Calculations on trigonal ordered In0.75Ga0.25Te0.5Se0.5 (space group No. 156) with PBE+D3(BJ) yield a formation energy of -0.3 eV per atom.